{"compound": "NaFeSb2O6", "space_group": "R3", "method": "PET-OMat-S (machine-learned potential)", "remark": "not the ground state", "elastic constant C44 [GPa]": 31.15, "Poisson's ratio (Hill average)": 0.179, "longitudinal speed of sound in a polycrystal [km/s]": 4.250, "transverse speed of sound in a polycrystal [km/s]": 2.658, "elastic Debye temperature [K]": 362.1}
{"compound": "AgIn3As2S2", "space_group": "P-4m2", "method": "BEEF-vdW", "elastic constant C44 [GPa]": 22.67, "Poisson's ratio (Hill average)": 0.325, "longitudinal speed of sound in a polycrystal [km/s]": 3.758, "transverse speed of sound in a polycrystal [km/s]": 1.915, "elastic Debye temperature [K]": 210.2}
{"compound": "Pb₄CdS₃Se₂", "space_group": "I4/mmm", "method": "MACE-MPA-0 (machine-learned potential)", "elastic constant C44 [GPa]": 10.28, "Poisson's ratio (Hill average)": 0.263, "longitudinal speed of sound in a polycrystal [km/s]": 2.890, "transverse speed of sound in a polycrystal [km/s]": 1.638, "elastic Debye temperature [K]": 179.3}
{"compound": "La₄Si₂O", "space_group": "I4/mmm", "method": "MACE-MPA-0 (machine-learned potential)", "elastic constant C44 [GPa]": 14.83, "Poisson's ratio (Hill average)": 0.327, "longitudinal speed of sound in a polycrystal [km/s]": 4.002, "transverse speed of sound in a polycrystal [km/s]": 2.030, "elastic Debye temperature [K]": 227.2}
{"compound": "FePt₅Zn₄", "space_group": "P4/mmm", "method": "MACE-MPA-0 (machine-learned potential)", "elastic constant C44 [GPa]": 81.50, "Poisson's ratio (Hill average)": 0.329, "longitudinal speed of sound in a polycrystal [km/s]": 4.307, "transverse speed of sound in a polycrystal [km/s]": 2.173, "elastic Debye temperature [K]": 297.8}
{"compound": "Sc₅Zn₄Al", "space_group": "P4/mmm", "method": "PET-MAD-S 1.6 (machine-learned potential)", "elastic constant C44 [GPa]": 61.94, "Poisson's ratio (Hill average)": 0.247, "longitudinal speed of sound in a polycrystal [km/s]": 5.356, "transverse speed of sound in a polycrystal [km/s]": 3.104, "elastic Debye temperature [K]": 386.1}
{"compound": "Rh3Ag2", "space_group": "R-3m", "method": "SevenNet-l3i5 (machine-learned potential)", "elastic constant C44 [GPa]": 27.79, "Poisson's ratio (Hill average)": 0.383, "longitudinal speed of sound in a polycrystal [km/s]": 4.418, "transverse speed of sound in a polycrystal [km/s]": 1.921, "elastic Debye temperature [K]": 258.1}
{"compound": "Ba2LiAg3Al4", "space_group": "P-4m2", "method": "PET-OMat-S (machine-learned potential)", "elastic constant C44 [GPa]": 12.07, "Poisson's ratio (Hill average)": 0.398, "longitudinal speed of sound in a polycrystal [km/s]": 3.396, "transverse speed of sound in a polycrystal [km/s]": 1.399, "elastic Debye temperature [K]": 163.1}
{"compound": "Sn₅Ge₆C", "space_group": "P3m1", "method": "PET-OMAD-S (machine-learned potential)", "elastic constant C44 [GPa]": 19.48, "Poisson's ratio (Hill average)": 0.343, "Vickers hardness (empirical estimate) [GPa]": 2.824, "longitudinal speed of sound in a polycrystal [km/s]": 3.728, "transverse speed of sound in a polycrystal [km/s]": 1.824, "elastic Debye temperature [K]": 206.9}
{"compound": "AgScSeS", "space_group": "R3m", "method": "PET-OMAD-S (machine-learned potential)", "elastic constant C44 [GPa]": 3.08, "Poisson's ratio (Hill average)": 0.431}
{"compound": "Si₃H₁₂AlN", "space_group": "R3m", "method": "rVV10", "elastic constant C44 [GPa]": 4.68}
{"compound": "BeZn₆Se₇", "space_group": "R3m", "method": "PET-OMat-S (machine-learned potential)", "elastic constant C44 [GPa]": 25.49, "Poisson's ratio (Hill average)": 0.285, "longitudinal speed of sound in a polycrystal [km/s]": 4.387, "transverse speed of sound in a polycrystal [km/s]": 2.407, "elastic Debye temperature [K]": 282.1}